PBE+D3(BJ) predicts that the (100) facet of magnesium metasilicate (C2/m) (film thickness 18.5 Å) has an electron affinity of 3.11 eV.
PBE+D3(BJ) predicts that a neutral O interstitial in TaSe2 (P63/mmc) (24-atom cell) has a largest shift of a host atom of 0.549 Å.
revPBE+D3 predicts that the (11-20) facet of AsKMg (P63mc) (film thickness 4.5 Å) has a computed smallest direct gap of 1.369 eV.
PBEsol gives Fe4AlGaO8 (F-43m) a volume of 10.2 Å³/atom.
LDA predicts that AsBi2SbSe3Te3 (Pm) (remark: doubtful: it includes the strain energy of another functional's geometry) has a formation energy of -0.18 eV/atom.
LDA predicts that a (100) film of CoFe (about 8 Å thick) has a density of states within about 0.2 eV of the Fermi level of 1.162 states/eV per atom and a largest spin moment on one atom of 3.016 μB.
AM05 gives LiNbO3-type FeInO3 (remark: not the ground state) a density of states within about 0.4 eV of the Fermi level of 0.533 states/eV per atom, a spin polarisation near the Fermi level of -54.46 % and a largest spin moment on one atom of 3.939 μB.
MACE-MPA-0 (machine-learned potential) gives a neutral O monovacancy (V_O) (site 1 of 2) in lithium peroxide (P-62m) (supercell of 36 atoms, under lithium-rich conditions) a formation energy of -2.18 eV.